First-principles data

Q: What does r²SCAN give for Co5Ni [Amm2]?
A: The K0 is 227 GPa.